A sheet of Mo2S3Te was studied in DFT (PBE), where its me* equals 0.52 m_0.